Calculated properties

rev-vdW-DF2 predicts that the transition state for inward diffusion of N at NiSi(010) with mixed Ni/Si termination (axes b < a < c, the most weakly bound atom of an adsorbed layer of 5.2 N atoms/nm² (3 per cell), with the others left on the surface, between its most stable site on the surface and that up to 2.15 Å deep) has a N vib. freq. (fixed host, lower of 2 modes ⊥ to path) of 457 cm-1 and a higher frequency of the two N modes orthogonal to the reaction coordinate in a rigid host of 642 cm-1.
rev-vdW-DF2 gives the transition state for diffusion of N into the Si-terminated MnP-type RhSi(011) surface (axes b < a < c, the most weakly bound atom of an adsorbed layer of 5.1 N atoms/nm² (4 per cell), with the others left on the surface, between its most stable site on the surface and that up to 2.15 Å deep) (remark: the saddle leads to a state with another adatom moved) a N vib. freq. (fixed host, lower of 2 modes ⊥ to path) of 403 cm-1 and a higher frequency of the two N modes orthogonal to the reaction coordinate in a rigid host of 480 cm-1.
r2SCAN predicts that an additional N atom in a-Ir₄₅Ta₅₅ (single cell, lowest-energy configuration, local environment Ta (2.07, 2.08, 2.16, 2.21, 2.29, 2.42 Å)) (remark: a learned potential made the glass) has a nitrogen vibrational wavenumber in the fixed host (lowest of three modes) of 392 cm-1, a frequency of the second-lowest of the three nitrogen vibrational modes with the host held fixed of 469 cm-1 and a ν_max of the three N modes (host fixed) of 673 cm-1.
rev-vdW-DF2 gives the transition state for diffusion of N into the Si-terminated hexagonal MoSi2(10-11) surface (weakest-bound atom of a 9.8 atoms/nm² N adlayer (7 per supercell), between its preferred adsorption site and its preferred subsurface site in the top 2.15 Å, others still adsorbed) (remark: the layer reconstructs the surface, and other reconstructions may be lower; a whole plane shifted sideways, so it may depend on the slab's size; the highest saddle may be that of a move along the surface; rough, as the saddle is mainly a motion of other atoms) a N vib. freq. (fixed host, lower of 2 modes ⊥ to path) of 487 cm-1 and a higher frequency of the two N modes orthogonal to the reaction coordinate in a rigid host of 737 cm-1.